Calculated properties

1. VRh3(110) [Pm-3m] deposited on InNbO4(110) [P2/c]: r2SCAN+rVV10 with HSE06 band edges (remark: this method failed a lab check: a barrier's change between two metals on one substrate) ΦBn 1.38 eV, ΦBp 3.49 eV
2. TiN(100) [Fm-3m] deposited on 4H SiC(10-10): r2SCAN+rVV10 with HSE06 band edges (remark: this method failed a lab check: a barrier's change between two metals on one substrate) ΦBn 1.69 eV, ΦBp 1.45 eV